## orthorhombic SnRh6Mg5(010) surface [Cmmm, no. 65], 6.6 Å film
GGA-PBEsol results
remark: doubtful
density of electronic states g(E) within roughly 0.2 eV on either side of the Fermi level: 0.761 states/eV per atom

## trigonal InAg3Mg2(10-10) surface [P-3m1, no. 164], 8.1 Å film
HSE06 hybrid DFT results
remark: doubtful: it includes the strain energy of another functional's geometry
surface energy γ: 0.83 J/m^2

## rhombohedral SnSrNa2I6 [R3, no. 146]
r2SCAN meta-GGA results
lattice parameter a: 8.074 Å
c: 22.07 Å

## Zr2CS MAX phase(11-20) surface [P6_3/mmc, no. 194], 5.1 Å film
GGA-PBEsol results
surface energy γ: 2.43 J/m^2

## cubic Al16Ir7Ti6 [Fm-3m, no. 225]
r2SCAN+SOC results
remark: doubtful
density of electronic states g(E) within roughly 0.4 eV on either side of the Fermi level: 0.505 states/eV per atom

## orthorhombic AlCsCl4(100) surface [Pnma, no. 62], 5.8 Å film
HISS results
conduction band minimum below the vacuum level: 1.51 eV

## rhombohedral Li3SbS3 [R-3, no. 148], point defect Mg_{Sb}, 1 in 4
r2SCAN meta-GGA results
total spin magnetic moment of the cell: 1.002 μ_B
maximum spin magnetic moment on a single atom: 0.154 μ_B

## Co2Pt3Cu [P4/mmm]
r2SCAN meta-GGA results
remark: doubtful: it includes the strain energy of another functional's geometry
formation energy: -0.16 eV per atom

## Y12In3Al [P4/mmm], Tl substituting for In (site 2 of 2), 1 in 6
GGA-PBEsol results
substitution energy: 0.26 eV

## orthorhombic Cs8SeCl5Br2 [Imma, no. 74], middle pair
r2SCAN+D3(BJ)-ATM results
total spin magnetic moment of the cell: 2 μ_B
maximum spin magnetic moment on a single atom: 0.866 μ_B

## monoclinic SnPbO3(100) surface [C2/m, no. 12], 18.8 Å film
HSE06 hybrid DFT results
fraction of incident light absorbed by the unsupported film at 589 nm: 0.000 %
fraction of incident light absorbed by the unsupported film at 193 nm: 20.11 %

## half-Heusler IrTaGe
PET-MAD-S 1.6 (machine-learned potential) results
remark: without LO-TO splitting
highest Γ-point phonon frequency: 211 cm⁻¹

## orthorhombic Au2PdTi(100) surface [Pmmn, no. 59], 7.0 Å film
r2SCAN meta-GGA results
nearest-neighbor distance averaged over all atoms: 2.694 Å
film thickness (nucleus to nucleus): 4.882 Å
shortest interatomic distance: 2.608 Å

## trigonal MoNbSi2C4 [P3m1, no. 156]
rev-vdW-DF2 results
density of electronic states g(E) within roughly 0.4 eV on either side of the Fermi level: 0.473 states/eV per atom

## Co8Pt [I4/mmm], neutral Co vacancy (next to 11 Co and 1 Pt), 27-atom cell, Pt-rich
r2SCAN meta-GGA results
defect formation enthalpy ΔHf: 1.66 eV

## hexagonal Ni3Sc2Si(10-10) surface [P6_3/mmc, no. 194], 12.8 Å film
HSE06 hybrid DFT results
density of electronic states g(E) within roughly 0.2 eV on either side of the Fermi level: 0.468 states/eV per atom